Calculated properties

Task: estimate the HSE06-D3(BJ)//r2SCAN+rVV10 result for the reaction Mg-O-H* + HfCl4 → Mg-O-HfCl3* + HCl (next cycle's ligand exchange; following O-H* + MgCp2 → O-Mg(C5H5)* + CpH and then O-Mg(C5H5)* + H2O → O-Mg(OH)* + CpH; the grafted Mg is bonded to two O and one OH of the surface) on hydroxylated (101) surface of α-cristobalite SiO2, 4.9 OH nm⁻², all single silanols (cell cross-section 1.63 nm² parallel to the surface) (remark: r2SCAN+rVV10 missed its lab check on barriers; other bonds change too; the reference surface relaxed to a lower form).
Answer: activation barrier (from the adsorbed state) 1.90 eV, transition-state energy (relative to the separated reactants) -0.40 eV, reverse barrier (from the adsorbed products) 0.28 eV and overall barrier (largest rise from any state to a later one, desorption included) 2.13 eV

Task: estimate the r2SCAN+rVV10 on rescaled rev-vdW-DF2 geometries result for a single oxygen atom substituted into the rhodium lattice 2.2 Å beneath the (111) face (relaxed O position: off-site) (remark: the same calculation in rev-vdW-DF2 missed its lab check on pure metals; the slab may have a lower magnetic state).
Answer: substitution energy (O taken from gaseous H2O minus H2, Rh returned to solid Rh) 3.42 eV and segregation energy (from the like site 4.3 Å deep, negative if this site is favored) -0.31 eV

Task: estimate the HSE06 on r2SCAN geometries result for an O atom (bonded to 1 Ga and 2 Zn; 3.03 Å from the defect) at an O vacancy (charge +2; the missing O was bonded to 2 Ga and 2 Zn; nearest metals Ga at 2.5 Å, Zn at 2.6 Å, Zn at 3.0 Å, Ga at 3.1 Å and Zn at 3.1 Å) in a-GaZnO (Ga:Zn = 1:1) (remark: such values missed their lab check; a learned potential made the glass).
Answer: quadrupole coupling C_Q of ¹⁷O 5.40 MHz

Q: What does PBE0-D3(BJ) give for gaseous [In(SiMe3)3]2?
A: The shortest In-Si distance (centre to ligand) is 2.598 Å, the longest In-Si distance (centre to ligand) is 2.848 Å, the intrinsic atomic orbital charge on the central In is -0.05 e, the Bader charge on the central In is 0.33 e and the distance between the two central atoms is 2.837 Å.

Q: What does RPBE on r2SCAN+rVV10 geometries give for single Co atom on freestanding 1H-MoTe2 monolayer with an Te divacancy formed by removing the top and bottom Te atoms of one column (remark: not checked against measurements; assumes that the spin changes freely; leaving the opening costs more)?
A: The barrier to pass through the sheet from where it lands is 0.24 eV.

Q: What does optB88-vdW//rev-vdW-DF2 give for the reaction SiH2F* → SiH2* + F* on Si-terminated IrSi(011) (axes b < a < c) (remark: not checked against measurements)?
A: The reaction energy (each species adsorbed separately) is -0.33 eV.

Q: What does r2SCAN+rVV10 give for a top Zr atom (originally bonded to 6 F) carrying 1 CH3CN on β-ZrF4(100) surface (simulation cell with a 1.54 nm² cross-section parallel to the surface)?
A: The Bader charge of the Zr atom is 2.89 e, the total Bader charge of the ligands is 0.11 e, the outward displacement of the Zr atom is 0.01 Å, the length of the Zr atom's shortest bond to the surface is 2.07 Å and the number of the Zr atom's remaining bonds to the surface is 5.

Task: estimate the PBEsol result for polar orthorhombic (Pca2_1) ZrO2, Al on 3.12% of cation sites, Gd on 3.12% of cation sites, compensating O vacancies on 1.56% of O sites (mechanically free, single Zr30AlGdO63 SQS, monodomain, long axis as 1, polarization as 3, sign of P taken from the fluorite reference) (remark: not checked against measurements).
Answer: elastic constant C44 73 GPa, elastic constant C55 68 GPa and elastic constant C66 104 GPa

Task: estimate the r²SCAN result for germanium at the (10-11)[1-210] symmetric tilt grain boundary in hcp ruthenium (Γ = 1/0.66 atoms/nm²) (remark: this method missed its lab check).
Answer: segregation energy from a substitutional site in bulk Ru (negative if bound) (most stable site) -0.71 eV

Q: What does B3LYP-D4/C-PCM give for the first transition state in the aqueous cleavage of the Zr-N bond of ZrF3-NHZr(OH)3 (a cluster model of the oxidised surface of a nitride of Zr) by F⁻ (3 further explicit waters, etchant at 1 mol/L, a path on which the metal first binds the new group; at this point: Zr-F forms)?
A: The Zr-N distance (bond to the leaving group) is 2.252 Å, the magnitude of the imaginary frequency is 114 cm-1, the Zr-F distance (forming bond) is 3.167 Å and the angle between the forming bond and the bond to the leaving group is 87 degrees.

Q: What does PBEsol give for polar orthorhombic (Pca2_1) ZrO2, Y on 6.25% of cation sites, Ce on 3.12% of cation sites, compensating O vacancies on 1.56% of O sites (zero stress, single Zr29Y2CeO63 SQS, lowest-energy unconstrained switching path found, 32 f.u. reversed) (remark: not checked against measurements)?
A: The switching barrier is 26.7 meV per formula unit.

Q: What does r²SCAN give for an In atom (neighbours O at 2.13, 2.19, 2.20, 2.23 and 2.26 Å; H at 1.92 Å; nearest metal In at 3.22 Å; 1.92 Å from the defect) at an O vacancy holding one H (charge +1; as H on metal; the missing O was bonded to 2 In, 1 Ga and 1 Zn; nearest metals In at 2.1 Å, Zn at 2.2 Å, In at 2.2 Å, Ga at 2.4 Å and In at 3.6 Å) in In-Ga-Zn oxide (amorphous, 10:1:1 metal atomic ratio) (remark: such values missed their lab check, which had only other elements; a learned potential made the glass)?
A: The quadrupole coupling C_Q of ¹¹⁵In is 126 MHz and the field-gradient asymmetry η is 0.67.

Q: What does scalar-relativistic r2SCAN give for an isolated neutral Ti–Nb atom pair (lowest of the calculated electronic states)?
A: The highest occupied orbital energy (1.2 Å apart) is -3.61 eV, the highest occupied orbital energy (1.3 Å apart) is -2.92 eV, the highest occupied orbital energy (1.4 Å apart) is -2.48 eV, the highest occupied orbital energy (1.5 Å apart) is -2.24 eV, the highest occupied orbital energy (1.6 Å apart) is -3.21 eV and the highest occupied orbital energy (1.8 Å apart) is -3.65 eV.

Task: estimate the PBEsol result for randomly placed C atoms on N sites in titanium mononitride (TiN) in #225 (N-site fraction 24%, overall site fraction 12.0/100).
Answer: root-mean-square displacement of the atoms from their lattice sites 0.02 Å and largest principal strain against the perfect crystal at equal volume (in any cell, uncertain by up to 2 points) 0.1 %

Q: What does r²SCAN give for an O atom (bonded to 3 Ga; 3.72 Å from the defect) at interstitial H (charge -1; as H on metal; nearest metals Ga at 1.6 Å, In at 2.2 Å, Ga at 3.0 Å, Zn at 3.0 Å and Ga at 3.3 Å) in In-Ga-Zn oxide (amorphous, 2:3:1 metal atomic ratio) (remark: such values missed their lab check; a learned potential made the glass; usually not the lowest form at this charge; includes a lasting rearrangement of the glass)?
A: The quadrupole coupling C_Q of ¹⁷O is 5.43 MHz and the field-gradient asymmetry η is 0.11.

Task: estimate the r2SCAN+rVV10//rev-vdW-DF2 result for the reaction H2* + Br* → HBr* + H* on Al-terminated γ-TiAl(110) (remark: not checked against measurements; the slab's lower magnetic state isn't used).
Answer: reaction energy (each species adsorbed separately) 0.60 eV

Task: estimate the r2SCAN ΔSCF on r2SCAN+rVV10 geometries result for a C atom (bonded to 3 H and C) of intact adsorbed EtSH on amorphous Al2O3 surface at a coverage of 7.2 F atoms per nm² (at a coverage of 0.90/nm²) (remark: not checked against measurements; one small patch, and a learned potential made the glass; the surface is metastable, as it has a lower form; a bond of the surface opens).
Answer: core-level C 1s binding-energy shift (relative to C bonded to 3 H and C in gaseous EtSH) 0.37 eV, initial-state part of the C 1s shift (relative to C bonded to 3 H and C in gaseous EtSH) 1.15 eV and final-state (screening) part of the C 1s shift (relative to C bonded to 3 H and C in gaseous EtSH) -0.78 eV

Task: estimate the RPBE//rev-vdW-DF2 result for the reaction SiClI3* → SiClI2* + I* on Si-terminated C54-TiSi2(111).
Answer: energy of the transition state relative to the gas-phase reactant 0.70 eV

Q: What does detailed balance with unit sticking on r2SCAN+rVV10//rev-vdW-DF2 give for Ni(CO)4 adsorbed on δ-Ni2Si(100) (b < a < c setting) with Ni termination (remark: the same calculation in rev-vdW-DF2 missed its lab check on binding energies; some starts fell apart, so it may be short-lived)?
A: The log10 of the desorption rate constant in s⁻¹ (200 °C) is -6.0, the log10 of the desorption rate constant in s⁻¹ (300 °C) is -2.0 and the log10 of the desorption rate constant in s⁻¹ (400 °C) is 0.7.

Task: estimate the HSE06 result for monoclinic (P21/c) ZrO2 with Al on 12.5% of the cation sites and compensating vacancies on 3.12% of the O sites (stress-free, one quasi-random Zr28Al4O62 cell) (remark: not checked against measurements).
Answer: calculated band gap (counting any defect levels) 5.3 eV

Task: estimate the HSE06 result for the complex formed by zinc-site lithium and an interstitial hydrogen atom in indium gallium zinc oxide (InGaZnO4) in #10 (cation-ordered structure, lowest-energy configuration for each charge state) (remark: the supercell may bias an open shell's anisotropy; not checked against measurements).
Answer: lowest principal value of the elastic dipole (positive if it expands the crystal) (charge +1, Fermi level at the valence band top) -0.7 eV, middle principal value of the elastic dipole (positive if it expands the crystal) (charge +1, Fermi level at the valence band top) 1.7 eV and highest principal value of the elastic dipole (positive if it expands the crystal) (charge +1, Fermi level at the valence band top) 7.1 eV

Q: What does HSE06 give for an O vacancy near the interface of SiO2 deposited on the polar faces of GaN (5.8 Å into amorphous SiO2 from interface 1 (Ga face, (0001), of GaN), site bonded to 2 Si) (remark: one site in one model; this method missed its lab check)?
A: The isotropic Si-29 hyperfine coupling of the atom with the most spin (charge state +1) is -1134.2 MHz.

Q: What does B2GP-PLYP-D3(BJ)//ωB97X-D3(BJ) give for the gas-phase dissociative ionization e⁻ + GeCl2(NH2)2 → GeCl2(NH2)⁺ + NH2 + 2 e⁻ (remark: not checked against measurements)?
A: The thermochemical threshold energy at 0 K is 11.25 eV.

Q: What does r2SCAN+rVV10 give for the reaction O-H* + InMe3 → O-InMe2* + CH4 (first ligand exchange) on hydroxylated monoclinic ZrO2(-111), with 4.5 bridging OH per nm² (calculated in a cell of 1.33 square nanometers)?
A: The length of the new In-O bond in the product is 2.16 Å.